First-principles data

With r2SCAN, we obtain for CeCoGe3 (space group I4mm) (uniaxial [100] strain of +1%, laterally clamped) a softest optical mode frequency at q = 0 (negative if unstable) of 100.2 cm-1.
Calculations on SrAuIn2Ge (space group I4mm) with PBEsol yield a softest optical mode frequency at q = 0 (negative if unstable) of 53.76 cm-1, a phonon resistivity ρ_ph perpendicular to c at room temperature of 13.87 μΩ cm, a phonon-limited resistivity along the c axis at room temperature of 42.91 μΩ cm, an electron-phonon coupling strength λ of 0.323 and an electron mean free path at room temperature of 13.32 nm.
With HISS, we obtain for Sr2NiAuP2 (space group P-6m2) a softest optical mode frequency at q = 0 (negative if unstable) of 70.81 cm-1.
Calculations on HfCl3Br (space group Pmn21) with HSE06+D3(BJ) yield a softest optical mode frequency at q = 0 (negative if unstable) of 32.72 cm-1.
With PBEsol, we obtain for KZnP (space group P63/mmc) a softest optical mode frequency at q = 0 (negative if unstable) of 59.35 cm-1.
Calculations on ScPtNiCu (space group Pmmm) with SevenNet-0 (machine-learned potential) yield a softest optical mode frequency at q = 0 (negative if unstable) of 89.64 cm-1.
Calculations on MgRuO4 (space group Pnc2) with SevenNet-0 (machine-learned potential) yield a softest optical mode frequency at q = 0 (negative if unstable) of 127.1 cm-1.
Calculations on ZnAl4Sb4S (space group R3m) with HSE06 yield a softest optical mode frequency at q = 0 (negative if unstable) of 39.94 cm-1.
With HSE06, we obtain for tetragonal iron disilicide (under uniaxial strain of -2% in the [001] direction) a softest optical mode frequency at q = 0 (negative if unstable) of 232.5 cm-1.
With PBEsol, we obtain for GaAl5P5Sb (space group P3m1) a softest optical mode frequency at q = 0 (negative if unstable) of 42.98 cm-1, a Tr(κ_L)/3 at room temperature of 20.05 W/(m·K), a 300 K lattice thermal conductivity (LTC) transverse to the c axis of 25.85 W/(m·K), a κ_L along the c axis at room temperature of 8.443 W/(m·K) and a Tr(κ_L)/3 at room temperature with zero isotopic mass variance of 20.22 W/(m·K).
With LDA, we obtain for SrAgO2 (space group P4/mmm) (uniaxial [001] strain of +1.6%, laterally clamped) a softest optical mode frequency at q = 0 (negative if unstable) of 85.55 cm-1.
Calculations on Sr2ZnS2F2 (space group P-4m2) with SevenNet-l3i5 (machine-learned potential) yield a softest optical mode frequency at q = 0 (negative if unstable) of 77.72 cm-1.